Computed values

1. beta-gallium mononitride: PBEsol bulk modulus K 185 GPa; vs expt.: GaN (hexagonal): bulk modulus = 210 GPa (derived from measured elastic constants, Brillouin scattering)